Calculated properties

Compound, Symmetry, System, Functional, Remark, Result
beta-Si3N4, -, interstitial Pd, HSE06, a lower state may be missing; a further charge may be stable; this method missed its lab check, highest stable charge 2 e; lowest stable charge -2 e
parallel two-layer InSe with the top layer sliding from BccB to CaaC over an AbbA bottom layer, -, "+2% in-plane biaxial strain, sites labeled bottom to top, uppercase for anions and lowercase for cations", rev-vdW-DF2, the same calculation in r2SCAN+rVV10 missed its lab check; sensitive to the choice of valence shells, width of a shear domain wall (Frenkel-Kontorova model) 3.16 nm
trigonal Ta2N, P-31m, "Mo impurity, element-rich limits at μi = μi(pure element) or where a vacancy formation energy reaches zero, other compounds neglected", PBEsol on r2SCAN geometries, "not checked against measurements; a lower, disordered structure isn't counted; this route is in doubt", "equilibrium activation energy of diffusion as an interstitial, from its most stable site (Ta-rich) 8.14 eV; equilibrium activation energy of diffusion as an interstitial, from its most stable site (N-rich) 9.73 eV"
gaseous ICN, -, name: cyanogen iodide, ωB97M-V//ωB97X-D3(BJ), -, ground-state spin multiplicity 1
Ru(dmpd)2 adsorbed on Ru(0001) precovered with 7.5 NH per nm², -, "1.59 nm² cell, dmpd: 2,4-dimethylpentadienyl", r2SCAN+rVV10//rev-vdW-DF2, the same calculation in rev-vdW-DF2 missed its lab check on clean surfaces; it binds differently on the clean surface, change in adsorption energy from the clean surface (positive if weaker) 0.99 eV
a-SiO2 with an OH site density of 4.1 sites/nm², -, "reaction [C4H9O3P]H* + HfCp2Me2 → [C4H9O3P]Hf(C5H5)2Me* + CH4 (HfCp2Me2 = bis(cyclopentadienyl)dimethylhafnium) at a full inhibitor layer of butylphosphonic acid (bound by BuPO3H2 + OH* → PC4H10O3* + H2O; 3.4 per nm²), 1.45 nm² supercell", r2SCAN+rVV10, one patch of a glass that a learned potential made; the slab has a lower form, Bader charge of the reacting O atom at the transition state -1.48 e; Bader charge of the reacting H atom at the transition state 0.52 e; Bader charge of the reacting Hf atom at the transition state 2.19 e; Bader charge of the reacting C atom at the transition state -0.53 e
elementary step AlFI2* → AlFI* + I* at the Al/Ni-terminated (110) surface of NiAl, -, -, harmonic transition-state theory on rev-vdW-DF2, this method missed its lab check on barriers; a bond is so stretched that an adsorbate may be little more than its pieces, log10 of the forward rate constant in s⁻¹ (200 °C) 10.8; log10 of the forward rate constant in s⁻¹ (300 °C) 11.1; log10 of the forward rate constant in s⁻¹ (400 °C) 11.3
the transition state of the gas-phase ligand exchange BCl3 + BH3 → BHCl2 + BH2Cl, -, "singlet path, step 2 of 2", ωB97X-D3(BJ), -, magnitude of the imaginary frequency 165 cm-1; B-B distance (additional bond between the two reactants) 2.40 Å; B-B Mayer bond order (additional bond between the two reactants) 0.14; total Hirshfeld charge on the first reactant's atoms 0.03 e
the aqueous half-reaction [PtCl3(OH)(H2O)2] + 2 e⁻ ⇌ [PtCl3(OH)]²⁻ + 2 H2O, -, -, DLPNO-CCSD(T)/CBS//B3LYP-D4 plus ωB97M-V/SMD solvation with no outer waters and a literature proton hydration energy, the same calculation in ωB97M-V/SMD missed its lab check; the method's mean absolute error on like measurements is 0.29 V, standard reduction potential vs SHE 0.86 V
InAs, -, "substitutional Ti on the In site, net charge +1 per defect, number density 1 x 10^20/cm^3, scattering by free charge carriers excluded", PBEsol (partly with r2SCAN force constants) + T-matrix and Boltzmann transport, the same calculation in r2SCAN missed its lab check on dopants that give free carriers; the host's gap nearly or wholly closes in this functional, lattice thermal conductivity at 300 K (with only the defect's mass change) 17.7 W/(m K)
Ti solute atom at the [1-10]-axis Σ11 symmetric tilt CSL boundary on the (113) plane of fcc Cu, -, 0.85 nm² per solute atom, r2SCAN, this method missed its lab check, segregation energy from a substitutional site in bulk Cu (negative if bound) (most stable site) -0.17 eV
amorphous InGaZnO4, -, "O atom (bonded to 3 In and 1 Zn; 3.12 Å from the defect) at interstitial H (charge +1; as a hydroxyl; nearest metals Ga at 2.4 Å, Ga at 2.5 Å, In at 2.5 Å, In at 2.6 Å and Zn at 3.3 Å)", r2SCAN, such values missed their lab check; a learned potential made the glass, quadrupole coupling C_Q of ¹⁷O 2.77 MHz; field-gradient asymmetry η 0.73
gaseous hexafluoroethane (C2F6), -, "C atom (bonded to 3 F and C; one of 2 alike), isolated molecule", RPBE ΔSCF on r2SCAN+rVV10 geometries, -, "core-level C 1s binding energy (from the vacuum level, calibrated to one measured line) 299.22 eV; core-level C 1s binding-energy shift (relative to C bonded to 4 H in gaseous CH4) 8.38 eV"
(110) superlattice composed of the perovskites SrTiO3 and LaAlO3, -, "1 and 1 cation planes in turn, stress-free, space group Pmma, pseudocubic axes a ≤ b", r2SCAN+rVV10, not checked against measurements, lattice constant a 3.833 Å; lattice constant b 3.833 Å; lattice constant c 3.853 Å; volume per formula unit 56.62 Å³; mean bond angle at the anions that join octahedra 170.3 degrees; largest deviation of a cell angle from 90° 0.1 degrees
amorphous In-Ga mixed oxide with a molar In-to-Ga ratio of 1:5, -, "O vacancy holding one H (charge 0; as H on metal; the missing O was bonded to 3 Ga; nearest metals Ga at 1.8 Å, Ga at 2.1 Å, Ga at 2.3 Å, Ga at 3.2 Å and Ga at 3.3 Å)", HSE06, not checked against measurements; a learned potential made the glass; it may ionize in a larger cell, energy relative to the mean of the two neighbouring charge states (positive if this form is never stable) 0.76 eV
a-HfO2 with an OH site density of 6.7 sites/nm², -, "reaction [C6H13S]* + HfCl4 → Cl* + [C6H13S]HfCl3 at a full inhibitor layer of hexanethiol (bound by HexSH + OH* → C6H13S* + H2O; 4.2 per nm²), less one molecule per cell,, 1.19 nm² supercell", r2SCAN+rVV10, not checked against measurements; in the adsorbed product the ligand only bridges to the surface; one patch of a glass that a learned potential made, reaction energy (from the separated reactants to the adsorbed products) -1.24 eV
HI(ads) → H(ads) + I(ads) on Mo(110) at 10.7 nm⁻² O precoverage, -, surface cell area 1.12 nm², optB88-vdW//rev-vdW-DF2, the same calculation in rev-vdW-DF2 missed its lab check on clean surfaces' barriers; the layer rearranges into a lower form than its reference; the layer has a lower arrangement that the search missed; the saddle is mainly another motion than the bond's breaking, reverse activation barrier from the separately adsorbed products 2.00 eV
gas-phase DEA reaction AlCl2(PH3) + e⁻ → AlCl(PH3)⁻ + Cl, -, -, CCSD(T)//ωB97X-D3(BJ), not checked against measurements, thermochemical threshold energy at 0 K 3.21 eV
"BaTiO3 (perovskite, 8 f.u.) with Y-for-Ba substitution (×2) and Ba vacancy (×1)", -, "energetically most favorable arrangement found, stress-free cell (P4mm)", r2SCAN+rVV10, not checked against measurements; functionals give different forms of the perovskite cell, effective coordination number of Y 7.7; largest displacement of Y from its ideal site 0.89 Å; mean bond length of Ti 1.907 Å; shortest bond of Ti 1.787 Å; effective coordination number of Ti 4.7; largest displacement of Ti from its ideal site 0.36 Å
nitrogen-on-oxygen substitutional defect in amorphous indium-gallium-zinc oxide (In:Ga:Zn molar ratio of 3:2:1), -, at the oxygen site bound to gallium at 1.85 and 1.97 Å and to indium at 2.25 and 2.63 Å prior to defect formation, DD-PBE0, "a learned potential made the glass; not checked against measurements, and a related check on crystals missed; a single hole may be bound too weakly; one site in one model", transition level below conduction band (+1/0) 1.65 eV; transition level above valence band (+1/0) 1.70 eV
MgAl2O4 spinel, -, "substitutional Cu on the Mg site, chemical potentials referenced to the elemental phases", r2SCAN with HSE06 band edges, not checked against measurements, formation energy with Fermi level in mid gap 5.17 eV; most stable charge with Fermi level in mid gap 0.00 e
amorphous Ga2O3, -, "Ga atom (neighbours O at 1.84, 1.87 and 1.90 Å; nearest metal Ga at 3.07 Å; 1.71 Å from the defect) with the most spin in its sphere at an O vacancy holding one H (charge 0; as H on metal; the missing O was bonded to 3 Ga; nearest metals Ga at 1.7 Å, Ga at 1.9 Å, Ga at 2.5 Å, Ga at 3.3 Å and Ga at 3.3 Å)", LAK on r2SCAN geometries, a learned potential made the glass; this form is never the stable one in HSE06, net s spin on the atom (in its PAW sphere) 0.208 electrons; net p spin on the atom (in its PAW sphere) 0.144 electrons; net d spin on the atom (in its PAW sphere) -0.006 electrons
added Ru atom in a-SiCN:H (H content 21 at.%), -, "charge state 0, averaged over cells", r2SCAN+rVV10 on r2SCAN geometries, not checked against measurements; the glass is a bond-switching model; an electronic state is unsure; the guest binds to a flaw of the glass in some cells; a lower path may be missing, barrier to migrate 10 Å from its lowest site 5.60 eV
wurtzite ZnO, P63mc, "Mg on Zn's site next to a vacancy of Zn, charge 0, spin 1, about C1 symmetry, nucleus: O with 3 Zn at 2.00 to 2.01 Å, 3.66 Å from the atom with the most spin", HSE06, -, net p spin on the atom (in its PAW sphere) 0.675 electrons